DFT results

Compound & Space group & measured & Functional & Result \\
\hline
In6AlIrSiO8 & F-43m & - & PBE & density 6.86 g/cm³; cohesive energy 4.82 eV/atom \\
NbTc$_2$Sb & Fm$\bar{3}$m & - & r2SCAN+rVV10 & density 10.60 g/cm³; energy above competing phases -38 meV/atom; cohesive energy 5.99 eV/atom; states at Fermi level 0.13 per eV per atom \\
FeCuSb & P4/nmm & - & PBE & density 8.26 g/cm³; energy above competing phases 48 meV/atom; cohesive energy 3.67 eV/atom; states at Fermi level 0.36 per eV per atom \\
Cu5Al2B3S10 & C222 & - & PBE & density 3.76 g/cm³; energy above competing phases 15 meV/atom; cohesive energy 4.21 eV/atom \\
lithium strontium orthosilicate (Li$_2$SrSiO$_4$) & P3$_1$21 & - & r²SCAN & density 3.56 g/cm³; energy above competing phases -20 meV/atom; cohesive energy 5.52 eV/atom \\
MnSbS$_2$Cl & Pnma & - & r2SCAN+rVV10 & density 4.22 g/cm³; energy above competing phases -29 meV/atom; cohesive energy 3.65 eV/atom \\
LiVNi2Sb2 & R3m & - & PBEsol & density 7.19 g/cm³ \\
Cu$_3$Ga$_4$AlO$_{12}$ & Cm & - & r²SCAN & density 5.60 g/cm³; energy above competing phases 62 meV/atom; cohesive energy 4.67 eV/atom \\
Li$_5$CuTe$_3$ & Imm2 & - & r²SCAN & density 4.05 g/cm³; energy above competing phases 37 meV/atom; cohesive energy 3.04 eV/atom \\
CsFe$_2$O$_3$(OH) & P2$_1$ & - & PBE & density 3.54 g/cm³; cohesive energy 4.32 eV/atom \\
RbPd2Br5 & C2/c & - & r2SCAN+rVV10 & density 5.01 g/cm³; energy above competing phases 71 meV/atom; cohesive energy 2.89 eV/atom \\
PrLu3O6 & P21/m & - & PBE & density 9.17 g/cm³; energy above competing phases 44 meV/atom \\
LuNi2H6 & Fm-3m & - & r²SCAN & density 6.90 g/cm³; cohesive energy 3.44 eV/atom; states at Fermi level 0.154 per eV per atom \\
niobium dioxide bromide (NbO$_2$Br) & Ama2 & - & r2SCAN+rVV10 & density 4.91 g/cm³; energy above competing phases -11 meV/atom; cohesive energy 5.86 eV/atom \\
Cu$_4$O$_3$ & I4$_1$/amd & density = 6.04 g/cm³ (paramelaconite, tetragonal) & r²SCAN & density 6.06 g/cm³; energy above competing phases 5 meV/atom; cohesive energy 4.09 eV/atom \\
B2SeS & P2/m & - & r2SCAN+rVV10 & density 3.67 g/cm³; energy above competing phases 19 meV/atom; cohesive energy 4.92 eV/atom \\